Calculated properties

Within harmonic transition-state theory on optB88-vdW//rev-vdW-DF2, the reaction CF2O* → CF2* + O* on Ir(111) (remark: the same calculation in rev-vdW-DF2 missed its lab check on barriers) is found to have a log10 of the forward rate constant in s⁻¹ (200 °C) of 5.2, a log10 of the forward rate constant in s⁻¹ (300 °C) of 6.6, a log10 of the forward rate constant in s⁻¹ (400 °C) of 7.6, a log10 of the backward rate constant in s⁻¹ (300 °C, per site at unit coverages) of 6.3 and a log10 of the reaction probability per collision from the gas (300 °C) of -6.9. Within PBEsol ΔSCF on r2SCAN+rVV10 geometries, a C atom (bonded to H and 2 C, and to Mo of the surface) of intact adsorbed (benzene)(1,3-cyclohexadiene)ruthenium on Mo(110)-(2×1) with 0.5 ML of O in threefold hollow sites (coverage 0.89 per nm²) (remark: not checked against measurements; partly dissociated, with a bond stretched by over 18%; at best metastable, as a reacted form is lower) is found to have a core-level C 1s binding-energy shift (relative to C bonded to H, 2 C and Ru in gaseous Ru(C6H6)(chd), 1.41, 1.42 and 2.24 Å from its heavy neighbours, after adding the adsorbate-free surface's work function) of -1.14 eV. A Ga atom (bonded to 5 O at 1.87 to 1.99 Å) in amorphous InGaZnO4 (defect-free, quenched sample 2) was studied in HSE06 on r2SCAN geometries (remark: such values missed their lab check; a learned potential made the glass), where its quadrupole coupling C_Q of ⁷¹Ga equals 10.9 MHz. An added O atom (bonded to 5 Ti at 2.05 to 2.24 Å; 2.4 Å into the electrode from the electrode's outer plane) at interstitial O (2.4 Å into the electrode from the electrode's outer plane) in a stack of TiN(001)/monoclinic ZrO₂(010)/TiN(001) capacitor with excess oxygen (5.5 atoms/nm²) was studied in PBEsol ΔSCF on r2SCAN geometries (remark: atoms' shifts narrowly missed their lab check; one small model of the interface; includes a wider rearrangement of the stack; atoms move off their sites), where its core-level O 1s binding energy (from the Fermi level, calibrated to one measured line) equals 530.80 eV. Within PBEsol ΔSCF on HSE06 geometries, an O atom (bonded to 2 Si at 1.59 to 1.60 Å with an angle of 141°; 5.9 Å into the amorphous SiO2 from the interface) in a stack of SiO2 on Si(111) (remark: atoms' shifts narrowly missed their lab check; one small model of the interface) is found to have a core-level O 1s binding-energy shift (relative to the mean line inside the amorphous SiO2) of -0.14 eV, an initial-state part of the O 1s shift (relative to the mean line inside the amorphous SiO2) of -0.18 eV and a final-state (screening) part of the O 1s shift (relative to the mean line inside the amorphous SiO2) of 0.04 eV. the gas-phase reaction CH3NHCH2CH2N(CH3)CH3 → CH3N(CH3)CHCH2 + CH3NH2 was studied in transition-state theory on r2SCAN-D4//PBE0-D3(BJ) with Lindemann falloff (remark: the same calculation in ωB97M-V missed its lab check on main-group rates), where its log10 of the rate constant in s⁻¹ (300 °C, in 100 Pa of N2) equals -10.5. The reaction Hf(NMe2)4 → C8H23HfN4* + H* (by C-H scission; Hf(NMe2)4 = tetrakis(dimethylamido)hafnium) at a full inhibitor layer of trimethylamine (bound by NMe3 → C3H8N* + ½ H2; 3.4 per nm²), less one molecule per cell, on bare W(110) (1.48 nm² cell, gas at 10 Pa) was studied in transition-state theory on optB88-vdW//r2SCAN+rVV10 (remark: not checked against measurements; assumes that the H is carried off; with estimated vibrations), where its log10 of the net rate per site in s⁻¹, ignoring competing reactions (150 °C) equals -8.0, its log10 of the net rate per site in s⁻¹, ignoring competing reactions (250 °C) equals -7.8 and its log10 of the net rate per site in s⁻¹, ignoring competing reactions (350 °C) equals -7.6. Within transition-state theory with Eckart tunneling on PW6B95-D3(BJ)//ωB97X-D3(BJ), the gas-phase addition VOCl3 + N2H4 → V(NH2NH)(OH)Cl3 (remark: not checked against measurements; may be far slower at low pressure) is found to have a log10 of the rate constant in cm³ molecule⁻¹ s⁻¹ (100 °C, high-pressure limit) of -26.1, a log10 of the rate constant in cm³ molecule⁻¹ s⁻¹ (200 °C, high-pressure limit) of -23.9, a log10 of the rate constant in cm³ molecule⁻¹ s⁻¹ (300 °C, high-pressure limit) of -22.4 and a log10 of the rate constant in cm³ molecule⁻¹ s⁻¹ (400 °C, high-pressure limit) of -21.3. Within PBE0-D3(BJ), gaseous [Zr(vinyl)4]2 is found to have a shortest Zr-C distance (centre to ligand) of 2.172 Å, a longest Zr-C distance (centre to ligand) of 2.792 Å, an intrinsic atomic orbital charge on the central Zr of 1.24 e, a Bader charge on the central Zr of 2.21 e and a distance between the two central atoms of 3.196 Å. Ti–O bond cleavage in TiF₃-OTi(OH)₃ (a cluster model of TiO₂) by F⁻ in aqueous solution (3 further explicit waters, etchant at 1 mol/L, a path on which the metal first binds the new group) was studied in PBE0-D3(BJ)/SMD//B3LYP-D4 (remark: this method missed its lab check; the metal has fewer neighbors than in many solids, so may react far more easily than its film; the metal may hold too few waters; ωB97M-V's barriers on metals are below measured ones; forms with a further bridge, which can be much lower, were left out), where its Gibbs energy barrier at 25 °C (largest rise from the reactants or any minimum reached first) equals 44.4 kJ/mol and its log10 of the Eyring rate per bond in s⁻¹ (25 °C, 1 mol/L of etchant) equals 5.0. A copper interstitial in AlCu (C2/m, #12) (cell with β = 125°) was studied in DFT-PBEsol (remark: not checked against measurements), where its effective formation energy (stoichiometric crystal at 300 °C) equals 0.54 eV. An O atom (neighbours In at 2.03 Å (which has 4 O), In at 2.14 Å (4 O), In at 2.17 Å (6 O); 2.0 Å from the defect) at an O vacancy (charge +2; the missing O was bonded to 4 In; nearest metals In at 2.2 Å, In at 2.2 Å, In at 2.7 Å, In at 3.4 Å and In at 3.7 Å) in amorphous mixed oxide of indium, gallium and zinc in the atomic proportions 4:1:1 (1 eV broadening, energy scale calibrated to ZnO's measured peak) was studied in r2SCAN with a full core hole (remark: not checked against measurements; a learned potential made the glass; includes a lasting rearrangement of the glass), where its peak cross-section of the O K-edge absorption (1st of 2 peaks) equals 1.16 Mb and its peak cross-section of the O K-edge absorption (2nd of 2 peaks) equals 0.61 Mb. The band of the symmetric C-H stretch of CH3 bonded to Si (one mode per cell) at the reacting site after the step N-H* + SiMe2(NMe2)2 → N-SiMe(NMe2)2* + CH4 on β-Si₃N₄(0001) with surface densities of 6.0 nm⁻² for NH₂ and 6.0 nm⁻² for NH (1.5 nm² cell) was studied in r2SCAN+rVV10 (remark: the product may have lower forms), where its mean length of the stretching bonds equals 1.095 Å and its Cartesian force constant between the bond's two atoms (along the bond) equals 29.9 eV/Å². the P-4m2 phase of Si₃Ge in which antimony substitutes for 4.17% of the silicon atoms (1.5×10²¹ dopants per cm³) (ordered alloy, periodic array of neutral dopants, site beside 2 Si and 2 Ge, at the undoped r2SCAN lattice, site symmetry mm2, no spin-orbit coupling) was studied in HSE06 on r2SCAN geometries (remark: not checked against measurements), where its computed band gap of the undoped host equals 0.905 eV. A Ga atom (with a share of the trapped electrons; neighbours O at 1.86, 1.96, 2.01 and 2.14 Å; nearest metal In at 2.91 Å; 1.93 Å from the defect) at an O vacancy (charge 0; the missing O was bonded to 1 In and 3 Ga; nearest metals In at 1.8 Å, Ga at 1.9 Å, Ga at 2.3 Å, Ga at 2.3 Å and Ga at 3.2 Å) in amorphous indium-gallium oxide (1:2 In:Ga) was studied in DFT-r2SCAN (remark: not checked against measurements; a learned potential made the glass; with the core hole its sign may differ), where its initial-state Ga 1s binding-energy shift (relative to its element's mean in the defect-free film) equals 0.31 eV and its initial-state Ga 1s binding-energy shift (relative to the same atom without the defect) equals 0.03 eV. a free-standing rutile (P42/mnm) SnO₂(100) slab with 6 cation layers (2×1 cell, with 2 HF taken up on each face per 30 Å² cell) was studied in r2SCAN+rVV10 (remark: not checked against measurements; sensitive to the arrangement of H; the k-mesh can miss a band edge), where its electron affinity (from the bulk band edge, mean of both faces) equals 6.66 eV.